DFT results

* an O vacancy with added F near the interface of amorphous HfO2 on amorphous InGaZnO4, 0.0 Å into the amorphous HfO2 from interface 1: HSE06 (remark: one site in one model; includes a wider rearrangement of the stack; not checked against measurements) binding energy (positive if bound) relative to a free F atom (charge +1 before and after) 5.90 eV
* V_O–F complex near the a-SiO2/a-InGaZnO4 interface, model 2, a-InGaZnO4 side of interface 1, d = 6.6 Å: r2SCAN (remark: one site in one model; not checked against measurements) binding energy (positive if bound) relative to a free F atom (charge +1 before and after) 6.50 eV, binding energy (positive if bound) relative to a free F atom (Fermi level at the CBM of amorphous InGaZnO4) 6.11 eV